Computed values

| formula | symmetry | case | functional | remark | result | experiment |
|---|---|---|---|---|---|---|
| In2AlBSb4 | Pmm2 | - | MACE-MPA-0 (machine-learned potential) | - | volume per atom 30 Å³ per atom | - |
| K2Pt4Se3S3 | Cm | - | WC | doubtful: it includes the strain energy of another functional's geometry | E_form -0.7 eV atom⁻¹ | - |
| TaVZr2C2N2 | Pm, no. 6 | - | DFT-PBE | - | total magnetic moment per atom 0.1 μB per atom | - |
| zinc-blende SiGe | F-43m, no. 216 | - | HSEsol | - | calculated smallest direct gap 2.119 eV | - |
| SiGe3N4O2 | P1, no. 1 | - | DFT-PBE | - | average distance between Si and its 4 nearest neighbours 1.725 angstrom | - |
| (11-20) Ga3As2Sb surface | P3m1, no. 156 | 8.4 Å thick film | PET-MAD-S 1.6+D3(BJ) (machine-learned potential) | - | surface energy per unit area 0.7 J/m2 | - |
| rhombohedral barium titanium oxide | R3m, no. 160 | - | hybrid DFT (HSE06) | - | calculated bandgap energy 3.7 eV | BaTiO3 (tetragonal, P4mm): band gap = 3.3 eV |
| Al3GaP2Br2 | - | 2D slab | rev-vdW-DF2 | doubtful | workfunction 4.9 eV | - |
| (100) AuIn4 surface | C2/m, no. 12 | 6.0 Å thick film | rSCAN | - | N(E) within ~0.2 eV of EF 0.447 states/eV per atom | - |
| delafossite LaCuO2 | R-3m, no. 166 | - | WC | doubtful: it includes the strain energy of another functional's geometry | E_form -2.3 eV atom⁻¹ | - |
| BiSb3Se2Te4 | Cm | sheet, 1 layer | RPBE+D3 | - | ionisation energy 4.9 eV | - |
| InAlO3 | R-3c, no. 167 | - | DFT-PBEsol | - | hole eff. mass (directional harmonic avg.) 1.775 m_0; isotropic shear modulus μ (Hill approximation) 76.41 GPa; Young's modulus E in the Hill approximation 202.9 GPa; C11 328.9 GPa; C12 228.9 GPa; C13 95.46 GPa | - |